Computed values

the reaction (CH3)2NNH2* → CH3N(CH2)NH2* + H* on Ru(0001) precovered with 11.8 F per nm², 1.02 nm² cell by optB88-vdW//rev-vdW-DF2 (remark: the same calculation in rev-vdW-DF2 missed its lab check on clean surfaces' barriers; the barrier may be too high, as the path starts above the reactants' lowest state) -> activation barrier from the adsorbed reactant 1.03 eV, energy of the transition state less that on the clean surface, both relative to the gas -0.14 eV
the reaction Rh(C2H4)2(Cp)* → Rh(C2H4)2* + (Cp)* on Rh(211) precovered with 7.3 CO per nm², 1.78 nm² cell by RPBE//rev-vdW-DF2 (remark: an adsorbate's ring lies on the surface, and has nearly left its metal; an adsorbed state may be short-lived; only an estimate, as no saddle converged; the reactant is unbound in this method, so this means little) -> activation barrier from the adsorbed reactant 0.04 eV
CH3CH2I* dissociation to C2H5* and I* on the Ir(111) surface at a Cp precoverage of 1.9 nm⁻², A = 1.61 nm² by rev-vdW-DF2 (remark: this method missed its lab check on clean surfaces' barriers; the layer has a lower arrangement that the search missed; further bonds break past the saddle) -> activation barrier from the adsorbed reactant 0.30 eV, reverse activation barrier from the separately adsorbed products 1.63 eV
reaction PH* → H* + P* on Al/Cu-terminated θ-CuAl2(101) by RPBE//rev-vdW-DF2 -> activation barrier from the adsorbed reactant 0.53 eV
reaction Al(Me-amd)I* → AlI* + Me-amd* on Al-terminated NiAl(100), Me-amd: N,N'-dimethylacetamidinate by r2SCAN+rVV10//rev-vdW-DF2 (remark: the same calculation in rev-vdW-DF2 missed its lab check) -> activation barrier from the adsorbed reactant 0.73 eV
MoO2Br2(ads) → MoOBr2(ads) + O(ads) on Mo(321) at a H precoverage of 10.8 nm⁻², A = 1.11 nm² by rev-vdW-DF2 (remark: this method missed its lab check on clean surfaces' barriers; it may split as it lands; a ligand has nearly left the adsorbed molecule; further bonds break past the saddle) -> activation barrier from the adsorbed reactant 0.50 eV
surface dissociation step C2H6* + * → C2H5* + H* on Al/Ru-terminated RuAl(110) by rev-vdW-DF2 (remark: this method missed its lab check) -> activation barrier from the adsorbed reactant 0.63 eV, energy of the transition state relative to the gas-phase reactant 0.26 eV